crystal	space group	system	method	specific surface energy [J/m²]
rhombohedral Ba2Cu3Ag14	R-3m, no. 166	(01-12) facet	DFT (r2SCAN)	0.9